DFT (PBEsol) run on Cd2Hg3ZnSe6 in P3m1, S substituting for Se (next to 1 Cd and 3 Hg), 1 in 24 finished: computed energy of the lowest unoccupied state relative to the highest occupied state = 0.000 eV
DFT (PBEsol) run on Mn2B in I4/mcm, V substituting for Mn, 1 in 16 finished: mean density of states in a window of roughly ±0.4 eV centred on E_F = 0.939 states/eV per atom